Calculated properties

r²SCAN gives InLuF6 (Fm-3m) a net moment of 0.00 μB/atom. r²SCAN gives Zr2SeS2 (C2/m) a net moment of 0.00 μB/atom. r²SCAN predicts that V3Sc2Si4 (P4_12_12) has a net moment of 0.00 μB/atom. r²SCAN gives InThLi2 (Fm-3m) a net moment of 0.00 μB/atom. r²SCAN gives strontium selenogallate (SrGa2Se4) (Cccm) a net moment of 0.00 μB/atom. r²SCAN gives Al3Ga6Co2Ba (P6/mmm) a net moment of 0.00 μB/atom. r²SCAN+rVV10 gives Rb2KH6B (P3m1) a net moment of 0.00 μB/atom. r²SCAN predicts that Th3IrGa2Al3 (P-62m) has a net moment of 0.00 μB/atom. HSE predicts that NbTiInO6 (P4_2nm) has a net moment of 0.00 μB/atom. r²SCAN predicts that SrVO3F (Pnma) has a net moment of 0.00 μB/atom. r²SCAN gives Rh2ScLu (Fm-3m) a net moment of 0.00 μB/atom. GGA-PBEsol predicts that ZnTc2Si2 (I4/mmm) has a net moment of 0.00 μB/atom. r²SCAN predicts that AlGaAcH (P3m1) has a net moment of 0.00 μB/atom. r²SCAN+U predicts that tetragonal perovskite bismuth cobaltite has a net moment of 0.00 μB/atom. HSE gives Ca6SiN2Se (Imm2) a net moment of 0.00 μB/atom. r²SCAN gives CaF2 (Pnma) a net moment of 0.00 μB/atom.